First-principles data

We ran LDA on the ScRuCoP$_2$ (100) surface (space group #119) (7.6 Å film) and found that its mean density of states in a window of roughly ±0.2 eV centred on E$_F$ is 0.650 states/eV per atom. We ran LDA on a Ga dopant on an In site (Ga$_{In}$) (site 1 of 6) in AgIn$_6$Au$_5$Sn$_3$ (space group #1) (1 in 12) and found that its mean density of states in a window of roughly ±0.4 eV centred on E$_F$ is 0.339 states/eV per atom. When a neutral Al vacancy in Ga4AlSb5 (space group I-4m2) (50-atom cell) is calculated with r2SCAN, the mean radial shift ⟨Δr⟩ of the defect's first neighbours (negative if inward) is -0.260 Å and the largest displacement of a host atom is 0.262 Å. When the Pd$_2$Ni$_2$Zn$_3$ (10$\bar{1}$1) surface (space group #166) (10.5 Å film) is calculated with HSE06, the mean density of states in a window of roughly ±0.2 eV centred on E$_F$ is 0.268 states/eV per atom. We ran SevenNet-l3i5+D3(BJ) (machine-learned potential) on a Zn dopant on a Hg site (Zn$_{Hg}$) (site 2 of 4) in Cd$_3$Hg$_4$STe$_6$ (space group #1) (1 in 8) and found that its energy of substitution is -0.60 eV. We ran PET-OMAD-S (machine-learned potential) on ordered HgS$_{0.5}$Se$_{0.5}$ (space group #160) and found that its atomic volume is 27.0 A^3/atom. We ran HISS on the Rh$_3$In (100) surface (space group #139) (7.9 Å film) and found that its calculated band-gap energy is 0.00 eV. We ran HSE06 on W$_6$CoNi$_3$Al$_6$ (space group #174) and found that its calculated band-gap energy is 0.00 eV. We ran MS-PBEl on GaAl3As3Sb (space group P3m1) and found that its m$_e$* is 0.10 m_0. We ran PBEsol on TaPt$_8$ (space group #139) and found that its unit cell dimension a is 8.351 Å, its lattice parameter c is 3.912 Å, its calculated density is 21.20 g/cc, its avg. NN distance r$_{NN}$ is 2.736 Å and its Pt–neighbour distance averaged over the 12 closest atoms is 2.782 Å. When a neutral Ni vacancy defect (Vac$_{Ni}$) (12-fold site) in Ni$_7$Cu$_2$ (space group #189) (27-atom cell) is calculated with PBEsol, the mean density of states in a window of roughly ±0.4 eV centred on E$_F$ is 1.509 states/eV per atom, the electron spin polarization in an energy window around E$_F$ is -56.06 %, the net μ$_{spin}$ per cell is 10.78 Bohr magnetons and the largest single-site spin moment (m$_{max}$) is 0.704 Bohr magnetons. When the InAlAsSb (11$\bar{2}$0) surface (space group #156) (4.3 Å film) is calculated with HISS+SOC, the calculated E$_g$ (direct) is 2.418 eV. When the YMoN$_3$ (010) surface (space group #11) (7.3 Å film) is calculated with TASK, the ionization energy is 4.04 eV. When the Au$_3$Ag$_2$CuIn$_2$ (010) surface (space group #8) (7.5 Å film) is calculated with vdW-DF3-opt1 (remark: doubtful: it includes the strain energy of another functional's geometry), the E$_{surf}$ is 0.76 J m-2. Experimentally, undoped GaS (P63/mmc) has a band gap of 2.5 eV. When a Ge dopant on a S site (Ge$_{S}$) in beta-gallium(II) sulfide (space group #194) (1 in 16) is calculated with HSE06+D3(BJ) (remark: doubtful), the calculated maximum gap around the Fermi energy is 0.738 eV. We ran r²SCAN+D4 on CsCl-type YbIn (remark: doubtful: the average over energy may be far from the value at the Fermi level itself, and can even change the other way) and found that its mean density of states in a window of roughly ±0.4 eV centred on E$_F$ is 5.383 states/eV per atom. When TaNbCr2Mo8 (space group C2/m) is calculated with N12, the mean density of states in a window of roughly ±0.4 eV centred on E$_F$ is 0.644 states/eV per atom. We ran PBEsol on the Mo$_3$Pt$_2$N (001) surface (space group #213) (3.4 Å film) and found that its work function is 4.51 eV. When a P dopant on a C site (P$_{C}$) (next to 2 Ta and 4 Ti) in Ti$_2$TaNbC$_4$ (space group #47) (1 in 16) is calculated with OFR2 (remark: doubtful: it includes the strain energy of another functional's geometry), the energy of substitution is 1.34 eV. We ran PBEsol on the (110) surface of Zr2FePd (space group P4/mmm) (4.5 Å film) and found that its magnetic moment per atom is 0.00 μ_B/atom. We ran r2SCAN on the RhNi$_3$Si$_2$ (010) surface (space group #26) (20.7 Å film) and found that its avg. NN distance r$_{NN}$ is 2.275 Å, its slab thickness between the outermost nuclei is 19.27 Å and its minimum nearest-neighbour distance is 2.189 Å. We ran r2SCAN on Si$_2$GeO$_6$ (space group #46) (remark: doubtful) and found that its harmonic average of the effective mass of holes over crystal directions is 4.918 m_0. We ran PBEsol+D3(BJ) on a neutral Mg vacancy defect (Vac$_{Mg}$) (next to 3 Se and 1 Te) in Mg$_2$Cd$_3$Se$_2$Te$_3$ (space group #8) (30-atom cell, from the pure elements) (remark: doubtful: it includes the strain energy of another functional's geometry) and found that its formation energy E$_f$ is 4.42 eV. When a W dopant on a Ta site (W$_{Ta}$) in TaFeSi (space group #62) (1 in 8) is calculated with PET-OMAD-S (machine-learned potential), the energy of substitution is 0.86 eV.